dimerized silicon (100)-(2×1) with one Si–H bond per dimer atom, reaction Si-H* + Cu(hfac)(vtms) → Si-Cu(vtms)* + Hhfac (ligand exchange on a hydrogen-ended surface; vtms = vinyltrimethylsilane), 1.18 nm² surface cell by r2SCAN+rVV10 => change in slab dipole per cell along the outward normal from before to after the step, once any volatile product has left 0.71 e Å